Simulation summary

| Crystal | Space group | System | Method | Remark | Result |
|---|---|---|---|---|---|
| Ag3 La1 Sb2 | P-3m1 | (10-10) surface plane, 4.0 Å film | HISS | - | calculated band gap 0.00 eV |
| Ca1 O6 Pd1 Se1 | P312 | - | HSE | - | lattice constant a 4.968 Å; lattice constant c 5.049 Å; density 4.947 g/cm³; mean distance to the nearest neighbour 1.875 Å; mean distance from Se to its 6 nearest neighbours 1.792 Å |
| Fe1 Ni2 Pd8 | C2/m | - | r²SCAN | - | spin polarisation near the Fermi level -55.10 %; largest spin moment on one atom 3.587 μB |
| B2 PdCu | - | Si_{Cu} defect, 6.25% Si | r2SCAN+SOC | - | density of states within about 0.4 eV of the Fermi level 0.511 states/eV per atom |
| IrTe5 | C2/m | - | r2SCAN+SOC | doubtful: it includes the strain energy of another functional's geometry | energy of formation -0.11 eV per atom |
| ordered Hf0.5Zr0.25Ti0.25O2 | P-42m | - | r²SCAN | - | lattice constant a 5.039 Å; lattice constant c 5.063 Å |
| As3 Cd3 Pb2 Sb3 Sn1 | Cm | - | r²SCAN | - | volume 32.5 Å³ per atom |
| Ag1 Pd2 Y4 | R-3m | - | PET-OMat-S (machine-learned potential) | - | energy of formation -0.56 eV per atom |